Simulation summary

r²SCAN+U run on LiV2O5 (space group Pmn21) finished: theoretical Li capacity of the first oxidation plateau = 142 mAh/g, Li capacity of the first reduction step = 142 mAh/g